{"compound": "In1 S1 Si1 Te2", "space_group": "C2", "method": "r2SCAN+D3(BJ)", "shortest Te nearest-neighbour distance [Å]": 2.512, "longest Te bond length in the first coordination shell [Å]": 2.513}